Computed values

## Nb8Ni3Ru (No. 12)
MACE-MPA-0 (machine-learned potential) results
lowest optical-branch frequency at the BZ center (negative for an imaginary mode): 56.02 cm-1